First-principles data

At the r²SCAN+rVV10 level, the band of the Al-N stretch of NH2 bonded to Al and Hf (one mode per cell) at the reacting site after the step N-H* + Hf(NMe2)4 → N-Hf(NMe2)3* + HNMe2 on saturated AlN(10-10) with one Al–NH2 bond per topmost Al and one N–H bond per topmost N (A_cell = 0.9 nm²) (remark: not checked against measurements; noisy force constants; the product may have lower forms) shows an out-of-plane IR intensity per cell of 17 km/mol.
At the DD-PBE0 on HSE06 geometries level, the Lu_Hf-Ti_Hf complex in monoclinic HfO2 (No. 14) (charge +2, spin 3/2, about C1 symmetry, nucleus: Ti with 7 O at 1.83 to 2.21 Å, part of the defect, 2.12 Å from the atom with the most spin) (remark: not checked against measurements) shows a CQ(⁴⁷Ti) of -35.6 MHz.
At the RPBE on rescaled PBEsol geometries level, the (7 -1 1) face of Ni (No. 225) (unreconstructed (100) vicinal) (remark: not checked against measurements) shows a surface formation energy of 2.03 J/m^2.
At the r²SCAN with half a core hole level, an O atom (of a hydroxyl; neighbours In at 2.21 Å (which has 6 O), In at 2.23 Å (6 O), In at 2.29 Å (6 O); H at 0.972 Å; 0.97 Å from the defect) at interstitial H (charge +1; as a hydroxyl; nearest metals In at 2.6 Å, In at 2.6 Å, In at 2.6 Å, Ga at 2.7 Å and In at 2.8 Å) in amorphous indium gallium zinc oxide with an atomic ratio of In:Ga:Zn = 3:1:1 (smeared by 1 eV, energy axis anchored to the peak position measured for ZnO) (remark: such values missed their lab check; a learned potential made the glass; includes a lasting rearrangement of the glass) shows an oxygen K-edge XAS onset (0.25 Mb cross-section threshold) of 533.79 eV, an intensity-weighted mean energy of the O K-edge absorption (528–548 eV) of 539.73 eV, an O K-edge NEXAFS peak position (1st of 2) of 537.2 eV and a position of the 2nd of 2 oxygen K-edge absorption peaks of 540.5 eV.
According to r²SCAN on HSE06 geometries, the S_Ge-Si_Ge complex in Ge (at the measured lattice, charge +1, spin 1/2, about Cs symmetry, nucleus: Ge with 4 Ge at 2.42 to 2.44 Å, 2.42 Å from the atom with the most spin) (remark: the isotropic part lacks core polarization) has an isotropic hyperfine coupling A_iso of the ⁷³Ge nucleus of -1.32 MHz and an anisotropic ⁷³Ge hyperfine coupling constant b (A∥ = a + 2b) of -1.34 MHz.
At the ωB97M-V with measured sublimation enthalpies and rev-vdW-DF2's formation energy of the solid level, the reaction ScCp3(g) + 9/2 SiH2I2(g) → ScSi(s) + 7/2 SiI2(g) + 15/2 C2H2(g) + 9/2 H2(g) + 2 I(g) (remark: this method missed its lab check) shows a 298 K reaction enthalpy of 24.08 eV.
At the r²SCAN ΔSCF on r²SCAN+rVV10 geometries level, a C atom (in C4H12N, which has no bond to the surface; bonded to 2 H and 2 C; one of 2 alike) of reacted BuNH2 (turned into C4H12N (with H from the slab, with no bond to the surface)) on hydroxylated anatase TiO2(001) surface (4.7 terminal OH/nm²) (surface concentration Γ = 0.78 nm⁻²) (remark: not checked against measurements; the real surface's full reconstruction is left out; other products may be lower) shows a core-level C 1s binding-energy shift (relative to C bonded to 2 H and 2 C in gaseous BuNH2, a mean over 2 such atoms) of 0.13 eV, an initial-state part of the C 1s shift (relative to C bonded to 2 H and 2 C in gaseous BuNH2, a mean over 2 such atoms) of 1.10 eV and a final-state (screening) part of the C 1s shift (relative to C bonded to 2 H and 2 C in gaseous BuNH2, a mean over 2 such atoms) of -0.97 eV.
At the HSE06 ΔSCF on r²SCAN+rVV10 geometries level, an I atom (bonded to Ti, and to Al of the surface; I-Ti 3.14 Å, I-surface Al 2.61 Å; one of 2 alike) of intact adsorbed TiI4 on clean α-Al2O3(0001) (surface concentration Γ = 0.73 nm⁻²) (remark: not checked against measurements; partly dissociated, with a bond stretched by over 18%; at best metastable, as a reacted form is lower) shows a core-level I 3d5/2 binding-energy shift (relative to I bonded to Ti in gaseous titanium tetraiodide) of -1.69 eV.
At the transition-state theory with Eckart tunneling on PBE0-D3(BJ)//ωB97X-D3(BJ) level, gas-phase ligand exchange between B(CH2CH3)2(CH3) and Zn(C2H5)2 to form B(CH2CH3)3 and Zn(C2H5)(CH3) (remark: not checked against measurements) shows a log10 k_HPL at 100 °C (k in cm³/molecule/s) of -18.9, a log10 k_HPL at 200 °C (k in cm³/molecule/s) of -18.5, a log10 k_HPL at 300 °C (k in cm³/molecule/s) of -18.1 and a log10 k_HPL at 400 °C (k in cm³/molecule/s) of -17.9.
At the HSE06 ΔSCF on r²SCAN geometries level, the O atom (of those within 4 Å) whose 1s level changes most at an O vacancy (charge 0) in InGaZnO4 (amorphous, low density, 5.53 g/cm³) (remark: not checked against measurements; a learned potential made the glass; some sites may ionize in a larger cell; some sites include a lasting rearrangement of the glass) shows a mean shift in O 1s core-electron binding energy (ΔCEBE) across 32 sites, measured from the oxygen average in the defect-free film of -0.11 eV, a lowest O 1s core-level shift among 32 sites, relative to the mean O 1s binding energy of the defect-free film of -1.20 eV, an O 1s core-level shift (CLS) from the mean O 1s BE of the defect-free film, maximum across 32 sites of 1.27 eV, an O 1s binding energy shift scatter (1σ, 32 sites) of 0.58 eV and an average O 1s binding energy of the 5 sites bonded to 2 In and 1 Ga minus the average for O in the defect-free film of -0.19 eV.
According to GGA-PBEsol, a perovskite BaZrO3 supercell of 8 formula units with 2 Zr replaced by Nb and 1 Ba removed (most stable ordering found, relaxed to zero stress, space group R-3m, pc axes ordered a ≤ b ≤ c, single domain at 0 K, clamped lattice) (remark: the same calculation in r2SCAN+rVV10 missed its lab check) has an average static permittivity ⟨εs⟩ of 101, an a-axis static dielectric constant of 101, a static dielectric constant along b of 101 and a total (ionic + electronic) dielectric constant in the c direction of 101.
At the DD-r²SCAN level, the Sb_Si-Si_i complex in Si (μ_tot(q = +1) = 0 μB, μ_tot(q = 0) = 1 μB, q = +1 in a metastable atomic configuration) (remark: it has rearranged away from the named sites; such values missed their lab check) shows an Eem^vert (e⁻ capture, initial q = +1) of 0.98 eV, a vertical excitation energy from the defect level to the CBM, initial charge state 0 of 1.06 eV, a vertical emission energy for radiative capture of a hole by the defect in charge state 0 of 0.09 eV and a vertical hole photoionization energy of the defect in charge state +1 of 0.17 eV.
At the harmonic transition-state theory on r²SCAN+rVV10//rev-vdW-DF2 level, CH3CH(CH3)OH* → CH3CH(CH3)O* + H* on Ir(111) precovered with 7.8 Cl/nm² (lateral cell area: 1.03 nm²) (remark: the same calculation in rev-vdW-DF2 missed its lab check on clean surfaces' barriers; the layer rearranges into a higher form than its reference, and a lower one may exist; the barrier may be too high, as the path starts above the reactants' lowest state; the search may have missed a lower arrangement of the layer; may be too fast, as any rise to the separated fragments isn't counted) shows a log10(kf/s⁻¹) at 200 °C of -1.1, a log10(kf/s⁻¹) at 300 °C of 1.3 and a log10(kf/s⁻¹) at 400 °C of 3.1.
According to PBE0-D3(BJ) on r²SCAN+rVV10 geometries, the reaction Si-C + CH3OH → Si-OCH3 + H-C of one molecule with one Si-C bond in amorphous SiBCN with 8% H (modelled as Si28B24N54C8H10) (at one 1.9 Å bond picked as typical, with the attacked Si bonded to 2 N and 2 C, and the leaving C to 2 B and 2 Si at angles of 95°, 115° and 130° to the bond) (remark: not checked against measurements; the glass is a bond-switching model; other bonds change too; this glass's gap and easiest reactions may be those of defects) has a reactant complex energy with respect to the isolated molecule and the empty glass of 0.68 eV.
According to r²SCAN on r²SCAN+rVV10 geometries, a surface Si atom (bonded to 2 Si and 4 Ti, and to Si of the adsorbate; 0.2 Å below the adsorbate-free surface's top heavy atom) beside intact adsorbed SiH2(NHtBu)2 on clean C54-TiSi2(001) slab (surface concentration Γ = 0.64 nm⁻²) (remark: the thin slab distorts; the surface is metastable, as it has a lower form; at best metastable, as a reacted form is lower) has a net Bader charge of the silicon atom in the ground state of -0.64 e and a Bader charge of Si with the core hole (hole charge included) of -1.41 e.
At the RPBE ΔSCF on r²SCAN+rVV10 geometries level, an Al atom (in C4H10AlO; bonded to O and C, and to 2 W of the surface) of the adsorbed product of the step AlMe2(OiPr) → AlMe(OiPr)* + Me* on pristine W(110) (surface concentration Γ = 0.88 nm⁻²) (remark: its lab check passed, but had no case like this; its calibration, in a metal, may not carry over; the product may have lower forms) shows an Al 2p3/2 binding energy (referenced to the Fermi level, calibrated to one measured line) of 72.73 eV.
At the r²SCAN level, Zr_i in amorphous HfO2 (q = +4, cell-to-cell mean) (remark: a learned potential made the glass; a saddle is unconfirmed) shows a Bader charge on the zirconium (Zr) atom at the migration transition state of 2.60 e, a total spin moment at the transition state (TS) of the hop of 0.0 Bohr magnetons, a distance from Zr to its nearest atom at the transition state of migration of 1.94 Å and an E_strain(TS) of the amorphous host, migration of 11.42 eV.
According to r²SCAN+rVV10, a C atom (bonded to 2 H, C and S) of intact adsorbed BuSH on bare cubic TaN(100), distorted (coverage 0.65 per nm²) (remark: the thin slab distorts; the surface is metastable, as it has a lower form) has a bond length d(C-H) of 1.09 Å, a bond length d(C-C) of 1.52 Å, a bond length d(C-S) of 1.83 Å and a z coordinate relative to the highest non-hydrogen atom of the slab without adsorbate of 2.6 Å.
At the rev-vdW-DF2 level, *CH3CHCHC(CH3)O → *CH3CCHC(CH3)O + *H on Ni2Al3(10-11) (Al-terminated) (remark: not checked against measurements) shows a ΔE_rxn (species adsorbed separately) of 0.42 eV.
According to collision-limit rate theory on PBE0-D3(BJ)//ωB97X-D3(BJ), the gas-phase abstraction SiH(N(CH3)2)3 + Br → SiH(N(CH2)(CH3))(N(CH3)2)2 + HBr (remark: no saddle was found, and the real rate may be far lower) has a log10 of an upper bound on the high-pressure-limit rate coefficient in cm³ molecule⁻¹ s⁻¹ at 100 °C of -9.6, a log10 of an upper bound on the high-pressure-limit rate coefficient in cm³ molecule⁻¹ s⁻¹ at 200 °C of -9.5, a log10 of an upper bound on the high-pressure-limit rate coefficient in cm³ molecule⁻¹ s⁻¹ at 300 °C of -9.5 and a log10 of an upper bound on the high-pressure-limit rate coefficient in cm³ molecule⁻¹ s⁻¹ at 400 °C of -9.4.
At the binary-encounter-Bethe (BEB) theory on Hartree-Fock orbitals with an ωB97M-V threshold level, gaseous Ge(SH)2 (name: bis(sulfanyl)germanium) (remark: this method missed its lab check) shows a maximum total EI cross section of 11.7 Å².
According to binary-encounter-Bethe (BEB) theory on G0W0 levels//ωB97X-D3(BJ), gaseous BH(NHMe)2 (name: bis(methylamino)borane) (remark: not checked against measurements) has an electron-impact total ionization cross section (TICS) at 70 eV of 13.6 Å², an electron-impact total ionization cross section (TICS) at 100 eV of 13.2 Å², an electron-impact total ionization cross section (TICS) at 200 eV of 10.5 Å², an electron-impact total ionization cross section (TICS) at 500 eV of 6.15 Å² and an electron-impact total ionization cross section (TICS) at 1000 eV of 3.73 Å².
According to r²SCAN+rVV10, the Au_4 cluster on α-cristobalite SiO2(101) (2.4 OSiMe3/nm², 2.4 OH/nm²) (lowest-energy structure lying parallel to the surface) (remark: may include a change of the surface itself; an atom lies within the surface; the flat form isn't level) has a minimum intra-cluster Au-Au bond length of 2.52 Å, a distance to the nearest surface H atom of 2.03 Å, a Q_Bader of the cluster of -0.08 e, a net spin magnetisation of the cluster by Hirshfeld partitioning of 0.0 Bohr magnetons and an adhesion energy of the cluster to the support, without cluster relaxation energy (positive = attractive) of 2.27 eV.
According to PBEsol on rescaled r²SCAN geometries, an isolated 1.03 nm thick (100) slab of Si1 Ta2 (No. 140) (10 atomic layers, symmetric Si termination) has a DOS at EF of 0.423 states/(eV atom).